First-principles data

r2SCAN gives Rh7Yb4P6 (No. 229) an average volume per atom of 15.7 Å³/atom.
r2SCAN predicts that LiPt2Cd (P4/mmm) has an average volume per atom of 14.9 Å³/atom.
r2SCAN+rVV10 gives InNaCl2 (No. 123) an average volume per atom of 27.8 Å³/atom.
r2SCAN predicts that ZnMgK4O4 (No. 23) has an average volume per atom of 16.7 Å³/atom.